| formula | symmetry | case | functional | theoretical electronic band gap [eV] |
|---|---|---|---|---|
| germanium tetrahydride (GeH4) | I-43m | - | DFT (LDA) | 5.4 |
| PbSiCl6 | Fm-3m | - | HSEsol+SOC | 2.6 |
| PbLaO2Br | I4mm | - | RS-DDH | 4.3 |
| IrMgKCl6 | P312 | same cell size and shape as RbMgIrCl6 | LDA+SOC | 2.0 |